decomposition of adsorbed SiBr₃N(CH₃)₂ to adsorbed SiBr₂N(CH₃)₂ and adsorbed Br on silicon-terminated TiSi(210) (indexed with b < c < a) by harmonic transition-state theory on r2SCAN+rVV10//rev-vdW-DF2 (remark: the same calculation in rev-vdW-DF2 missed its lab check on barriers; the saddle is mainly another motion than the bond's breaking) => base-10 logarithm of the forward reaction rate constant in s⁻¹ at 200 °C 7.7, base-10 logarithm of the forward reaction rate constant in s⁻¹ at 300 °C 8.3, base-10 logarithm of the forward reaction rate constant in s⁻¹ at 400 °C 8.7, log10 kb (s⁻¹ per site, unit coverages) at 300 °C -5.9, log10 of the reactive uptake coefficient per gas-surface collision at T = 300 °C -0.9
the reaction SiCl2CH3* → CH3* + SiCl2* on Ni-terminated δ-Ni2Si(100) (axes b < a < c) by harmonic transition-state theory on r2SCAN+rVV10//rev-vdW-DF2 (remark: the same calculation in rev-vdW-DF2 missed its lab check on barriers) => base-10 logarithm of the forward reaction rate constant in s⁻¹ at 200 °C 3.5, base-10 logarithm of the forward reaction rate constant in s⁻¹ at 300 °C 5.1, base-10 logarithm of the forward reaction rate constant in s⁻¹ at 400 °C 6.2, log10 kb (s⁻¹ per site, unit coverages) at 300 °C 9.7
Mo(NH)I₂* decomposition to Mo(NH)I* + I* over Mo/N-terminated β-Mo₂N(001) by harmonic transition-state theory on rev-vdW-DF2 (remark: this method missed its lab check on barriers; the program warned about an electronic state) => base-10 logarithm of the forward reaction rate constant in s⁻¹ at 200 °C 12.0, base-10 logarithm of the forward reaction rate constant in s⁻¹ at 300 °C 12.1, base-10 logarithm of the forward reaction rate constant in s⁻¹ at 400 °C 12.1, log10 kb (s⁻¹ per site, unit coverages) at 300 °C 6.8
reaction Mo((CH3)3CN)2(CH3)Cl* + H* → Mo((CH3)3CN)2Cl* + CH4* on Mo(110) by harmonic transition-state theory on optB88-vdW//rev-vdW-DF2 (remark: the same calculation in rev-vdW-DF2 missed its lab check on barriers; a ligand is bound by another atom than usual; further bonds break past the saddle) => log10 of the forward rate constant in site⁻¹ s⁻¹ at 200 °C and unit coverages 0.7, log10 of the forward rate constant in site⁻¹ s⁻¹ at 300 °C and unit coverages 2.8, log10 of the forward rate constant in site⁻¹ s⁻¹ at 400 °C and unit coverages 4.3
step in which adsorbed C₂H₄ and adsorbed O react to give adsorbed CH₂CH and adsorbed OH on Ru(0001) by harmonic transition-state theory on optB88-vdW//rev-vdW-DF2 (remark: the same calculation in rev-vdW-DF2 missed its lab check on barriers) => log10 of the forward rate constant in site⁻¹ s⁻¹ at 200 °C and unit coverages -1.2, log10 of the forward rate constant in site⁻¹ s⁻¹ at 300 °C and unit coverages 1.4, log10 of the forward rate constant in site⁻¹ s⁻¹ at 400 °C and unit coverages 3.2, log10 kb (s⁻¹ per site, unit coverages) at 300 °C 4.4
reaction Sc(Cp)* + H* → Sc* + CpH* on Sc/Si-terminated ScSi(010) (axes c < a < b) by harmonic transition-state theory on optB88-vdW//rev-vdW-DF2 (remark: the same calculation in rev-vdW-DF2 missed its lab check on barriers; the program warned about an electronic state; the saddle is only one stage's, and another may be higher; DFT didn't follow the whole path) => log10 of the forward rate constant in site⁻¹ s⁻¹ at 200 °C and unit coverages -10.5, log10 of the forward rate constant in site⁻¹ s⁻¹ at 300 °C and unit coverages -6.4, log10 of the forward rate constant in site⁻¹ s⁻¹ at 400 °C and unit coverages -3.6, log10 kb (s⁻¹ per site, unit coverages) at 300 °C 9.7
CH₃CH₂C(O)CHCHCHCH(ads) → CH₃CH₂C(O)CCHCHCH(ads) + H(ads) on the Co(0001) surface by harmonic transition-state theory on RPBE//rev-vdW-DF2 => base-10 logarithm of the forward reaction rate constant in s⁻¹ at 200 °C 7.3, base-10 logarithm of the forward reaction rate constant in s⁻¹ at 300 °C 8.4, base-10 logarithm of the forward reaction rate constant in s⁻¹ at 400 °C 9.1, log10 kb (s⁻¹ per site, unit coverages) at 300 °C 7.1
dissociation of adsorbed CH₃CH₂CH₂CH₂ into CH₃CH₂CH₂CH* and H* on Si-terminated t-WSi₂(112) (tetragonal) by harmonic transition-state theory on RPBE//rev-vdW-DF2 (remark: the barrier may be too low, as DFT didn't follow the whole path) => base-10 logarithm of the forward reaction rate constant in s⁻¹ at 200 °C -3.8, base-10 logarithm of the forward reaction rate constant in s⁻¹ at 300 °C -0.9, base-10 logarithm of the forward reaction rate constant in s⁻¹ at 400 °C 1.2, log10 kb (s⁻¹ per site, unit coverages) at 300 °C 2.4
reaction Rh(cod)(Cp)* → Rh(cyclo[CH2CH2CHCHCH2CHCHCH])(Cp)* + H* on Rh(111) precovered with 10.2 H per nm², 1.57 nm² cell, cod: 1,5-cyclooctadiene by harmonic transition-state theory on RPBE//rev-vdW-DF2 (remark: may be too fast, as any rise to the separated fragments isn't counted; the reactant is unbound in this method, so this means little) => base-10 logarithm of the forward reaction rate constant in s⁻¹ at 200 °C 7.5, base-10 logarithm of the forward reaction rate constant in s⁻¹ at 300 °C 8.6, base-10 logarithm of the forward reaction rate constant in s⁻¹ at 400 °C 9.3
Ir(C₂H₄)(CO)₃* → Ir(CO)₃* + C₂H₄* on Ir(111) by harmonic transition-state theory on r2SCAN+rVV10//rev-vdW-DF2 (remark: the same calculation in rev-vdW-DF2 missed its lab check on barriers; a ligand is bound by another atom than usual; an earlier saddle may be higher) => base-10 logarithm of the forward reaction rate constant in s⁻¹ at 200 °C 3.7, base-10 logarithm of the forward reaction rate constant in s⁻¹ at 300 °C 5.5, base-10 logarithm of the forward reaction rate constant in s⁻¹ at 400 °C 6.8
the reaction SiHF2* → SiF2* + H* on Si-terminated TaSi2(10-12) by harmonic transition-state theory on optB88-vdW//rev-vdW-DF2 (remark: the same calculation in rev-vdW-DF2 missed its lab check on barriers) => base-10 logarithm of the forward reaction rate constant in s⁻¹ at 200 °C 10.3, base-10 logarithm of the forward reaction rate constant in s⁻¹ at 300 °C 10.8, base-10 logarithm of the forward reaction rate constant in s⁻¹ at 400 °C 11.2, log10 kb (s⁻¹ per site, unit coverages) at 300 °C 9.3
CH₂N(ads) → CH₂(ads) + N(ads) on the Cu(111) surface by harmonic transition-state theory on r2SCAN+rVV10//rev-vdW-DF2 (remark: the same calculation in rev-vdW-DF2 missed its lab check on barriers) => base-10 logarithm of the forward reaction rate constant in s⁻¹ at 200 °C -11.0, base-10 logarithm of the forward reaction rate constant in s⁻¹ at 300 °C -7.0, base-10 logarithm of the forward reaction rate constant in s⁻¹ at 400 °C -4.1, log10 kb (s⁻¹ per site, unit coverages) at 300 °C 7.5
the reaction SiBr2I2* → SiBr2I* + I* on Si-terminated tetragonal MoSi2(112) by harmonic transition-state theory on r2SCAN+rVV10//rev-vdW-DF2 (remark: the same calculation in rev-vdW-DF2 missed its lab check on barriers; an adsorbate has partly split) => base-10 logarithm of the forward reaction rate constant in s⁻¹ at 200 °C 6.1, base-10 logarithm of the forward reaction rate constant in s⁻¹ at 300 °C 7.2, base-10 logarithm of the forward reaction rate constant in s⁻¹ at 400 °C 8.0
SiH₄* → SiH₃* + H* step on the Si-terminated RhSi(011) slab (MnP prototype, axes b < a < c) by harmonic transition-state theory on RPBE//rev-vdW-DF2 (remark: the reactant is unbound in this method, so this means little) => base-10 logarithm of the forward reaction rate constant in s⁻¹ at 200 °C 12.5, base-10 logarithm of the forward reaction rate constant in s⁻¹ at 300 °C 12.6, base-10 logarithm of the forward reaction rate constant in s⁻¹ at 400 °C 12.7
AlH(CH₃)F* → Al(CH₃)F* + H* step on the Al-terminated γ-TiAl(110) slab by harmonic transition-state theory on r2SCAN+rVV10//rev-vdW-DF2 (remark: the same calculation in rev-vdW-DF2 missed its lab check on barriers; the slab's lower magnetic state isn't used) => base-10 logarithm of the forward reaction rate constant in s⁻¹ at 200 °C 12.8, base-10 logarithm of the forward reaction rate constant in s⁻¹ at 300 °C 12.7, base-10 logarithm of the forward reaction rate constant in s⁻¹ at 400 °C 12.7, log10 kb (s⁻¹ per site, unit coverages) at 300 °C 8.1, log10 of the reactive uptake coefficient per gas-surface collision at T = 300 °C 0.0
the reaction vtms* → Si(CH3)2(CHCH2)* + CH3* on Al-terminated θ-CuAl2(001), vtms: vinyltrimethylsilane, SiC5H12 by harmonic transition-state theory on RPBE//rev-vdW-DF2 => base-10 logarithm of the forward reaction rate constant in s⁻¹ at 200 °C -5.6, base-10 logarithm of the forward reaction rate constant in s⁻¹ at 300 °C -2.4, base-10 logarithm of the forward reaction rate constant in s⁻¹ at 400 °C -0.2, log10 kb (s⁻¹ per site, unit coverages) at 300 °C -1.1, log10 of the reactive uptake coefficient per gas-surface collision at T = 300 °C -16.2
SiHCH₃* → CH₃* + SiH* on Ni(111) by harmonic transition-state theory on r2SCAN+rVV10//rev-vdW-DF2 (remark: the same calculation in rev-vdW-DF2 missed its lab check on barriers) => base-10 logarithm of the forward reaction rate constant in s⁻¹ at 200 °C 1.0, base-10 logarithm of the forward reaction rate constant in s⁻¹ at 300 °C 3.0, base-10 logarithm of the forward reaction rate constant in s⁻¹ at 400 °C 4.4, log10 kb (s⁻¹ per site, unit coverages) at 300 °C 7.2
the reaction SiH4* + F* → SiH3* + HF* on Si-terminated NbSi2(10-12) by harmonic transition-state theory on r2SCAN+rVV10//rev-vdW-DF2 (remark: the same calculation in rev-vdW-DF2 missed its lab check on barriers) => log10 of the forward rate constant in site⁻¹ s⁻¹ at 200 °C and unit coverages -4.3, log10 of the forward rate constant in site⁻¹ s⁻¹ at 300 °C and unit coverages -1.1, log10 of the forward rate constant in site⁻¹ s⁻¹ at 400 °C and unit coverages 1.1, log10 kb (s⁻¹ per site, unit coverages) at 300 °C 7.0
reaction Ti(N(CH3)2)2Cl* + Al(CH3)2Cl2* → Ti(N(CH3)2)2(CH3)Cl* + Al(CH3)Cl2* on Al-terminated Al3Ti(110) by harmonic transition-state theory on RPBE//rev-vdW-DF2 (remark: only an estimate, as no saddle converged) => log10 of the forward rate constant in site⁻¹ s⁻¹ at 200 °C and unit coverages -6.5, log10 of the forward rate constant in site⁻¹ s⁻¹ at 300 °C and unit coverages -3.4, log10 of the forward rate constant in site⁻¹ s⁻¹ at 400 °C and unit coverages -1.3, log10 kb (s⁻¹ per site, unit coverages) at 300 °C 2.1
silicon loss from adsorbed SiCH₃ (SiCH₃* → CH₃* + Si*) on the Co/Si-terminated CoSi(100) slab by harmonic transition-state theory on rev-vdW-DF2 (remark: this method missed its lab check on barriers) => base-10 logarithm of the forward reaction rate constant in s⁻¹ at 200 °C 3.4, base-10 logarithm of the forward reaction rate constant in s⁻¹ at 300 °C 5.0, base-10 logarithm of the forward reaction rate constant in s⁻¹ at 400 °C 6.1, log10 kb (s⁻¹ per site, unit coverages) at 300 °C 7.0
PtSi(011) surface step from SiH₄* + Cl* to SiH₃* + HCl* (terminating layer Si, crystal axes b < a < c) by harmonic transition-state theory on RPBE//rev-vdW-DF2 (remark: a lower path, on which other bonds change too, may exist) => log10 of the forward rate constant in site⁻¹ s⁻¹ at 200 °C and unit coverages -3.5, log10 of the forward rate constant in site⁻¹ s⁻¹ at 300 °C and unit coverages -0.9, log10 of the forward rate constant in site⁻¹ s⁻¹ at 400 °C and unit coverages 1.0, log10 kb (s⁻¹ per site, unit coverages) at 300 °C 4.4
CH₂CHCCH(ads) → CH₂CHCC(ads) + H(ads) on Al-terminated Al₃Ta(110) by harmonic transition-state theory on rev-vdW-DF2 (remark: this method missed its lab check on barriers) => base-10 logarithm of the forward reaction rate constant in s⁻¹ at 200 °C 1.9, base-10 logarithm of the forward reaction rate constant in s⁻¹ at 300 °C 3.9, base-10 logarithm of the forward reaction rate constant in s⁻¹ at 400 °C 5.4, log10 kb (s⁻¹ per site, unit coverages) at 300 °C 5.5, log10 of the reactive uptake coefficient per gas-surface collision at T = 300 °C 0.0
elementary step SiCl₂N(C(CH₃)(NCH₃))(CH₃)* → SiCl₂* + Me-amd* on NiSi(111) with mixed Ni/Si termination, Me-amd: N,N'-dimethylacetamidinate by harmonic transition-state theory on optB88-vdW//rev-vdW-DF2 (remark: the same calculation in rev-vdW-DF2 missed its lab check on barriers) => base-10 logarithm of the forward reaction rate constant in s⁻¹ at 200 °C 7.6, base-10 logarithm of the forward reaction rate constant in s⁻¹ at 300 °C 8.7, base-10 logarithm of the forward reaction rate constant in s⁻¹ at 400 °C 9.4, log10 kb (s⁻¹ per site, unit coverages) at 300 °C 5.5
CH₃NC(CH₃)NCH(a) → CH₃NC(CH₃)NC(a) + H(a) on NiAl(110)-Al/Ni by harmonic transition-state theory on rev-vdW-DF2 (remark: this method missed its lab check on barriers) => base-10 logarithm of the forward reaction rate constant in s⁻¹ at 200 °C 4.7, base-10 logarithm of the forward reaction rate constant in s⁻¹ at 300 °C 6.2, base-10 logarithm of the forward reaction rate constant in s⁻¹ at 400 °C 7.3, log10 kb (s⁻¹ per site, unit coverages) at 300 °C 6.8
the reaction Al(CH3)ClF* → Al(CH3)Cl* + F* on Al-terminated RuAl(100) by harmonic transition-state theory on optB88-vdW//rev-vdW-DF2 (remark: the same calculation in rev-vdW-DF2 missed its lab check on barriers) => base-10 logarithm of the forward reaction rate constant in s⁻¹ at 200 °C 3.2, base-10 logarithm of the forward reaction rate constant in s⁻¹ at 300 °C 5.0, base-10 logarithm of the forward reaction rate constant in s⁻¹ at 400 °C 6.2, log10 kb (s⁻¹ per site, unit coverages) at 300 °C 10.2, log10 of the reactive uptake coefficient per gas-surface collision at T = 300 °C 0.0
formation of SiCl₂* and an adsorbed chlorine atom from SiCl₃* on silicon-terminated C49-type TiSi₂(021) (Miller indices for a < c < b) by harmonic transition-state theory on RPBE//rev-vdW-DF2 => base-10 logarithm of the forward reaction rate constant in s⁻¹ at 200 °C 8.1, base-10 logarithm of the forward reaction rate constant in s⁻¹ at 300 °C 8.9, base-10 logarithm of the forward reaction rate constant in s⁻¹ at 400 °C 9.4, log10 kb (s⁻¹ per site, unit coverages) at 300 °C 4.9
the reaction CH3C(CH3)NCCH3* → CH3C(CH2)NCCH3* + H* on Si-terminated CoSi2(111) by harmonic transition-state theory on optB88-vdW//rev-vdW-DF2 (remark: the same calculation in rev-vdW-DF2 missed its lab check on barriers) => base-10 logarithm of the forward reaction rate constant in s⁻¹ at 200 °C 4.6, base-10 logarithm of the forward reaction rate constant in s⁻¹ at 300 °C 6.0, base-10 logarithm of the forward reaction rate constant in s⁻¹ at 400 °C 7.0, log10 kb (s⁻¹ per site, unit coverages) at 300 °C 6.0
reaction Ti(N(CH3)2)2Cl2* → Ti(N(CH3)2)Cl2* + N(CH3)2* on N/Ti-terminated TiN(100) by harmonic transition-state theory on r2SCAN+rVV10//rev-vdW-DF2 (remark: the same calculation in rev-vdW-DF2 missed its lab check on barriers) => base-10 logarithm of the forward reaction rate constant in s⁻¹ at 200 °C -4.6, base-10 logarithm of the forward reaction rate constant in s⁻¹ at 300 °C -1.4, base-10 logarithm of the forward reaction rate constant in s⁻¹ at 400 °C 0.9, log10 kb (s⁻¹ per site, unit coverages) at 300 °C 6.2, log10 of the reactive uptake coefficient per gas-surface collision at T = 300 °C 0.0